Computed values

MACE-MPA-0 (machine-learned potential) run on NaGeBiTe3(11-20) slab (No. 156), 6.5 Å thick film finished: surface energy = 0.35 J/m2
PET-OMAD-S (machine-learned potential) run on PtTa4(100) slab (No. 87), 10.6 Å thick film finished: surface energy = 2.54 J/m2
BEEF-vdW run on CuAgSb(001) slab (No. 139), 12.6 Å thick film (remark: doubtful: it includes the strain energy of another functional's geometry) finished: surface energy = 0.43 J/m2
DFT (PBEsol) run on Sn2PbSSe2(110) slab (No. 139), 14.8 Å thick film finished: surface energy = 0.29 J/m2
optB88-vdW run on nickel(II) telluride(11-20) slab (No. 160), 10.3 Å thick film (remark: doubtful: it includes the strain energy of another functional's geometry) finished: surface energy = 0.68 J/m2
DFT (PBEsol) run on ZrCuNaTe3(001) slab (No. 62), 10.8 Å thick film finished: surface energy = 0.33 J/m2
DFT (PBEsol) run on Ag2NaAsO4(100) slab (No. 121), 9.9 Å thick film finished: surface energy = 0.59 J/m2
hybrid DFT (HSE06) run on BaSrF2 (R-3m), (11-20) surface, 11.0 Å film (remark: doubtful: it includes the strain energy of another functional's geometry) finished: surface energy = 0.35 J/m2
PET-MAD-S 1.6 (machine-learned potential) run on AgPt4(0001) slab (No. 166), 11.6 Å thick film finished: surface energy = 1.58 J/m2
TM run on PtSrTeO6(11-20) slab (No. 149), 10.5 Å thick film (remark: doubtful: it includes the strain energy of another functional's geometry) finished: surface energy = 1.61 J/m2
DFT (PBEsol) run on GaVHf(100) slab (No. 129), 7.4 Å thick film finished: surface energy = 2.41 J/m2
PET-OMAD-S (machine-learned potential) run on Mg5IrPd4 (P4/mmm), (110) surface, 9.0 Å film finished: surface energy = 1.31 J/m2
DFT (PBEsol) run on Sn2CdPb2S5(11-20) slab (No. 166), 4.1 Å thick film finished: surface energy = 0.20 J/m2
DFT (PBEsol) run on AuYSi(11-20) slab (No. 187), 8.5 Å thick film finished: surface energy = 1.64 J/m2
BLYP+SOC run on CeGa2 (P6/mmm), (11-20) surface, 4.2 Å film (remark: doubtful: it includes the strain energy of another functional's geometry) finished: surface energy = 0.77 J/m2
DFT (PBEsol) run on Ni5Pt(10-10) slab (No. 164), 4.4 Å thick film finished: surface energy = 2.39 J/m2
MS0 run on Rb2TeSe2(110) slab (No. 36), 12.7 Å thick film (remark: doubtful: it includes the strain energy of another functional's geometry) finished: surface energy = 0.18 J/m2
DFT (LDA) run on CaBaSb(001) slab (No. 129), 17.6 Å thick film finished: surface energy = 0.46 J/m2
MEAM (force field) run on iridium(0001) slab (No. 166), 13.3 Å thick film finished: surface energy = 2.75 J/m2
DFT (PBEsol) run on In2Co(010) slab (No. 70), 4.7 Å thick film finished: surface energy = 1.07 J/m2
r2SCAN+D3(BJ)+SOC run on RbBS2 (R-3c), (11-20) surface, 7.9 Å film (remark: doubtful: it includes the strain energy of another functional's geometry) finished: surface energy = 0.30 J/m2
r2SCAN+rVV10 run on FeTi4(100) slab (No. 87), 14.1 Å thick film finished: surface energy = 2.69 J/m2
PBEsol+D3 run on Cu2MgSiSSe3(010) slab (No. 8), 11.9 Å thick film (remark: doubtful: it includes the strain energy of another functional's geometry) finished: surface energy = 0.89 J/m2
hybrid DFT (HSE06) run on SnIn2Ni6Sb(11-20) slab (No. 187), 6.2 Å thick film (remark: doubtful: it includes the strain energy of another functional's geometry) finished: surface energy = 1.20 J/m2
MS-PBEl run on RhSbO4(010) slab (No. 14), 9.2 Å thick film (remark: doubtful: it includes the strain energy of another functional's geometry) finished: surface energy = 1.21 J/m2
HSEsol run on KCsS(100) slab (No. 129), 10.1 Å thick film (remark: doubtful: it includes the strain energy of another functional's geometry) finished: surface energy = 0.22 J/m2
hybrid DFT (HSE06) run on Ga2PdHf6(10-10) slab (No. 189), 13.5 Å thick film (remark: doubtful: it includes the strain energy of another functional's geometry) finished: surface energy = 2.07 J/m2
EAM (force field) run on Pb3Au(110) slab (No. 121), 8.5 Å thick film finished: surface energy = 0.43 J/m2
DFT (PBEsol) run on indium(I) selenide(001) slab (No. 63), 15.0 Å thick film finished: surface energy = 0.24 J/m2
vdW-DF run on Mo2WTa3(101) slab (No. 123), 9.1 Å thick film (remark: doubtful: it includes the strain energy of another functional's geometry) finished: surface energy = 3.10 J/m2
BEEF-vdW run on GaTi2N(11-20) slab (No. 160), 5.9 Å thick film (remark: doubtful: it includes the strain energy of another functional's geometry) finished: surface energy = 2.08 J/m2
DFT (LDA) run on dimolybdenum carbide(11-20) slab (No. 166), 10.4 Å thick film (remark: doubtful: it includes the strain energy of another functional's geometry) finished: surface energy = 3.84 J/m2